Computed values

bare Ru(0001) slab, reaction Ru(EtCp)2 → C14H17Ru* + H* (by C-H scission; Ru(EtCp)2 = bis(ethylcyclopentadienyl)ruthenium) at a full inhibitor layer of benzoic acid (bound by PhCOOH → C7H5O2* + ½ H2; 1.9 per nm²), 1.57 nm² cell
functional: r2SCAN+rVV10
remark: not checked against measurements; the inhibitors move aside, over an unknown barrier
transition-state energy relative to the separated reactants: 0.73 eV
surface reaction barrier starting from the adsorbed state: 1.69 eV
ΔE<sub>TS</sub>, inhibited minus uninhibited surface, each at its best site: 3.02 eV
reaction energy from the separated reactants to the adsorbed products: 0.55 eV

clean c-TaN(100), distorted, reaction Ru(dmbd)(CO)3 → C9H9O3Ru* + H* (by C-H scission, on the surface's metal atoms; Ru(dmbd)(CO)3 = tricarbonyl(2,3-dimethylbutadiene)ruthenium), 1.54 nm² cell
functional: rev-vdW-DF2//r2SCAN+rVV10
remark: not checked against measurements; a structure isn't fully relaxed; its electronic state is in doubt; other bonds change too; the ideal slab's distortion is peculiar to this cell
reaction energy from the separated reactants to the adsorbed products: -2.67 eV

bare W(110) slab, reaction [C4H9S]* + Al(iBu)3 → iBu* + [C4H9S]Al(iBu)2 (Al(iBu)3 = triisobutylaluminium) at a full inhibitor layer of butanethiol (bound by BuSH → C4H9S* + ½ H2; 6.1 per nm²), 1.48 nm² cell
functional: r2SCAN+rVV10
remark: not checked against measurements; an inhibitor lifts off the surface, over an unknown barrier; from a constrained structure, not a true saddle
transition-state energy relative to the separated reactants: 5.44 eV
surface reaction barrier starting from the adsorbed state: 5.98 eV

bare Cu(111), reaction HfCp(OMe)3 → Hf(C5H5)(OMe)2* + OMe* (HfCp(OMe)3 = (cyclopentadienyl)trimethoxohafnium) at a full inhibitor layer of butanethiol (bound by BuSH → C4H9S* + ½ H2; 6.1 per nm²), less one molecule per cell,, 1.48 nm² cell
functional: optB88-vdW//r2SCAN+rVV10
remark: not checked against measurements; a product has no bond to the surface, and might desorb; includes a rearrangement of the surface; the inhibitors move aside, over an unknown barrier
reaction energy from the separated reactants to the adsorbed products: 0.85 eV

amorphous Al<sub>2</sub>O<sub>3</sub> surface with an OH density of 7.2 nm⁻², diethylzinc adsorbed on a full inhibitor layer of aniline (bound by aniline + OH* → C6H6N* + H2O; 4.5 per nm²), less one molecule per cell,, 1.11 nm² cell
functional: ωB97M-V//r2SCAN+rVV10
remark: not checked against measurements; crowded by its periodic images; one patch of a glass that a learned potential made; the slab has a lower form
energy of molecular adsorption, with negative values meaning bound: -0.67 eV

amorphous-like RuO<sub>2</sub> layer on Ru(0001) with 3.8 surface OH per nm² (modelling Ru's native oxide), reaction RuCpEt(CO)2 → Ru(C5H5)Et(CO)* + CO* (RuCpEt(CO)2 = dicarbonyl(cyclopentadienyl)(ethyl)ruthenium), 1.57 nm² cell, gas at 10 Pa
functional: transition-state theory on rev-vdW-DF2//r2SCAN+rVV10
remark: this method missed its lab check on sticking probabilities; its electronic state is in doubt; one patch of a glass that a learned potential made; the product can fall back, so it assumes a further step that takes 1 s; with estimated vibrations
common logarithm of the net per-site reaction rate in s⁻¹ at 150 °C, competition from other reactions ignored: -12.9
common logarithm of the net per-site reaction rate in s⁻¹ at 250 °C, competition from other reactions ignored: -13.2
common logarithm of the net per-site reaction rate in s⁻¹ at 350 °C, competition from other reactions ignored: -13.5
common logarithm of the net per-site reaction rate in s⁻¹ at 450 °C, competition from other reactions ignored: -13.6

amorphous SiO<sub>2</sub> surface with an OH density of 4.1 nm⁻², reaction [C6H5O3P]H* + Ru(EtCp)2 → [C6H5O3P]Ru(EtCp)* + EtCpH (Ru(EtCp)2 = bis(ethylcyclopentadienyl)ruthenium) at a full inhibitor layer of phenylphosphonic acid (bound by PhPO3H2 + OH* → PC6H6O3* + H2O; 3.4 per nm²), less one molecule per cell,, 1.45 nm² cell
functional: r2SCAN+rVV10
remark: an unconfirmed saddle; one patch of a glass that a learned potential made; the slab has a lower form
QTAIM charge of the reacting H atom at the transition state: 0.49 e
QTAIM charge of the reacting Ru atom at the transition state: 0.80 e
QTAIM charge of the reacting C atom at the transition state: -0.20 e

clean TiN(100), reaction C4H10O3P* + H2 → BuPO3H2 + H* at a full inhibitor layer of butylphosphonic acid (bound by BuPO3H2 → PC4H10O3* + ½ H2; 5.6 per nm²), 1.78 nm² cell, gas at 10 Pa
functional: transition-state theory on rev-vdW-DF2//r2SCAN+rVV10
remark: r2SCAN+rVV10 missed its lab check on layers' densities and losses; a higher saddle may lie on the way
common logarithm of the rate coefficient for the reverse process (per second) at 250 °C: 10.1
log10 of the probability of reaction per gas-surface collision at 250 °C: -28.8

amorphous HfO2 with 6.7 OH per nm², diethylzinc adsorbed on a full inhibitor layer of (dimethylamino)trimethylsilane (bound by SiMe3(NMe2) + H* → SiC3H9* + C2H7N; 2.5 per nm²), 1.19 nm² cell, gas at 10 Pa
functional: transition-state theory on r2SCAN+rVV10
remark: not checked against measurements; one patch of a glass that a learned potential made; with estimated vibrations
log10(equilibrium coverage) of the molecularly adsorbed species at 250 °C, as a fraction of sites and with reactions neglected: -7.5

amorphous MoO3 with 4.1 OH per nm² (a model of molybdenum's native oxide), reaction Ru(tmm)(CO)3 → Ru(tmm)(CO)2* + CO (Ru(tmm)(CO)3 = tricarbonyl(trimethylenemethane)ruthenium) at a full inhibitor layer of butanethiol (bound by BuSH + OH* → C4H9S* + H2O; 4.1 per nm²), 1.46 nm² cell
functional: r2SCAN+rVV10
remark: not checked against measurements; one patch of a glass that a learned potential made
reaction energy from the separated reactants to the adsorbed products: 1.20 eV

Mo(110), with half a layer of O in threefold hollows (2×1), MoO2Cl2 adsorbed on a full inhibitor layer of (dimethylamino)trimethylsilane (bound by SiMe3(NMe2) → SiC3H9* + C2H6N*; 1.1 per nm²), 1.82 nm² cell
functional: optB88-vdW//r2SCAN+rVV10
remark: not checked against measurements; the inhibitors move aside, over an unknown barrier
energy of molecular adsorption, with negative values meaning bound: -2.17 eV

amorphous WO3 with 4.1 OH per nm² (a model of tungsten's native oxide), carrying the product of O-H* + MoOF4 → O-MoOF3* + HF, reaction MoOF3* + H2 → MoHOF2* + HF, 1.46 nm² cell, gas at 10 Pa
functional: transition-state theory on HSE06-D3(BJ)//r2SCAN+rVV10
remark: not checked against measurements; one patch of a glass that a learned potential made; the precursor's own reaction is doubtful
common logarithm of the net per-site reaction rate in s⁻¹ at 150 °C, competition from other reactions ignored: -13.9
common logarithm of the net per-site reaction rate in s⁻¹ at 250 °C, competition from other reactions ignored: -10.7
common logarithm of the net per-site reaction rate in s⁻¹ at 350 °C, competition from other reactions ignored: -8.6
common logarithm of the net per-site reaction rate in s⁻¹ at 450 °C, competition from other reactions ignored: -7.0

amorphous InGaZnO4 with 6.9 OH per nm², reaction O-H* + MoF6 → O-MoF5* + HF (with that O pulled off the surface in the product's settled form), 1.16 nm² cell, gas at 10 Pa
functional: transition-state theory on HSE06-D3(BJ)//r2SCAN+rVV10
remark: r2SCAN+rVV10 missed its lab check on sticking probabilities; a lower, reacted state exists; one patch of a glass that a learned potential made; other bonds change too; the slab has a lower form; with estimated vibrations
common logarithm of the rate coefficient for the reverse process (per second) at 250 °C: 7.5
log10 of the probability of reaction per gas-surface collision at 250 °C: 0.0

bare NiSi(010), in the setting Pnma, whose b is the shortest axis, reaction MoF6 → MoF5* + F*, 1.13 nm² cell
functional: RPBE//r2SCAN+rVV10
remark: not checked against measurements; the slab has a lower form
reaction energy from the separated reactants to the adsorbed products: -1.20 eV

amorphous Si<sub>3</sub>N<sub>4</sub> surface with 4.3 NH<sub>2</sub> nm⁻² and 4.3 NH nm⁻², reaction N-H* + HfCl4 → N-HfCl3* + HCl at a full inhibitor layer of (3-aminopropyl)triethoxysilane (bound by APTES → SiC9H22NO3* + H*; 1.7 per nm²), 1.16 nm² cell, gas at 10 Pa
functional: transition-state theory on optB88-vdW//r2SCAN+rVV10
remark: not checked against measurements; its edge-sharing tetrahedra may be unusually reactive; one patch of a glass that a learned potential made; other bonds change too; the reference layer relaxed to a lower form; the slab has a lower form; with estimated vibrations
common logarithm of the net per-site reaction rate in s⁻¹ at 150 °C, competition from other reactions ignored: -4.2
common logarithm of the net per-site reaction rate in s⁻¹ at 250 °C, competition from other reactions ignored: -0.6
common logarithm of the net per-site reaction rate in s⁻¹ at 350 °C, competition from other reactions ignored: 1.8